SevenNet-0 (machine-learned potential) run on Y6RuGa2 [P31m, No. 157], V_Y^× center (12-fold site), 27-atom cell, chemical potentials of the pure elements (remark: doubtful: it relaxed to a cell whose proportions differ from the given one's by over 8%) finished: formation energy = 1.50 eV
GGA-PBEsol run on Ca5Sn2Sb [I4/mcm, No. 140], N_i^× center, 32-atom cell, chemical potentials of the pure elements finished: formation energy = -1.43 eV